Computed values

Compound; Symmetry; Method; Result
Mg6PdIn2; P-62m, no. 189; DFT-r2SCAN; "shear modulus 24.4 GPa; Young's modulus of elasticity 63.0 GPa; ν 0.29; theoretical density 4.22 g cm⁻³; modulus of hydrostatic compression 48.9 GPa; universal anisotropy 0.56"
V3O5F; Amm2, no. 38; r2SCAN+U; "E_hull 6 meV atom⁻¹; theoretical density 4.54 g cm⁻³"
Sr2RhAuC; P4/mmm; DFT-r2SCAN; DOS at EF with SOC 0.34 per eV per atom
Ca7Pt4Sn13; P4/m, no. 83; DFT-r2SCAN; "closest Pt–Sn contact distance 2.65 Å; distance between nearest tin atoms 2.82 Å; closest Ca–Sn contact distance 3.21 Å"